bare Ru(0001), reaction Zr(NMe2)4 → Zr(NMe2)3* + NMe2* (Zr(NMe2)4 = tetrakis(dimethylamido)zirconium), 1.01 nm² cell by rev-vdW-DF2//r2SCAN+rVV10 (remark: not checked against measurements) → energy of the adsorbed products relative to the separated reactants -3.36 eV
CH2CCCCH + O → CHCCCCH + OH reaction with all species adsorbed on Mo(110) by rev-vdW-DF2 (remark: not checked against measurements) → energy of reaction with all species adsorbed separately 0.61 eV